DFT results

| Formula | Symmetry | System | Theory | Remark | Result |
|---|---|---|---|---|---|
| BiAlNi₂Ti₂ | I-42d | - | PBEsol | doubtful | harmonic mean of the directional hole effective masses 1.195 mₑ |
| VSe₂H | - | neutral H vacancy (Vac_H) in a sheet, supercell size: 48 atoms | LDA | - | ionization potential 5.74 eV |